compound; space group; method; result
CaYRh₂Ga; Imm2; DFT (r2SCAN); "mean Bader basin volume (Ca) 13.3 Å³; mean Bader basin volume (Y) 16.4 Å³; mean Bader basin volume (Rh) 25.9 Å³; mean Bader basin volume (Ga) 18.8 Å³"
HfMoC₂; R3m; DFT (r2SCAN); "mean Bader basin volume (Hf) 10.8 Å³; mean Bader basin volume (Mo) 11.9 Å³; mean Bader basin volume (C) 11.5 Å³"
BaIr₂Ge₂; I4/mmm; DFT (r2SCAN); "mean Bader basin volume (Ba) 25.7 Å³; mean Bader basin volume (Ir) 21.7 Å³; mean Bader basin volume (Ge) 18.8 Å³"
CsNb4Cl11; Pmma; DFT (r2SCAN); "mean Bader basin volume (Cs) 38.3 Å³; mean Bader basin volume (Nb) 13.4 Å³; mean Bader basin volume (Cl) 27.2 Å³"